GeSi4C [Cm, no. 8] was studied in GGA-PBEsol, where its lowest zone-centre optic mode frequency (negative when imaginary) equals 98.83 cm⁻¹. Nb6Ga2C [P4/mmm, no. 123] was studied in GGA-PBEsol, where its lowest zone-centre optic mode frequency (negative when imaginary) equals 131.2 cm⁻¹.